{"formula": "MgCdSn2O6", "sg": "R3", "xc": "DFT-HSE06", "net magnetization [Bohr magnetons per atom]": 0.00}
{"formula": "bismuth nickelate", "sg": "P-1", "xc": "r²SCAN+U", "net magnetization [Bohr magnetons per atom]": 0.00}
{"formula": "SrErNiH5", "sg": "P21/m", "xc": "DFT-r2SCAN", "remark": "4f moments left out", "net magnetization [Bohr magnetons per atom]": 0.00}
{"formula": "Si4TeS2", "sg": "Pmn21", "xc": "r²SCAN+rVV10", "net magnetization [Bohr magnetons per atom]": 0.00}